DFT results

[GGA-PBE] Mo₃Si in Fm-3m, with the lattice vectors of Fe₃Si: mean nearest-neighbour (NN) spacing = 2.425 Å, mean bond length between the Mo site and its 8 nearest neighbours = 2.425 Å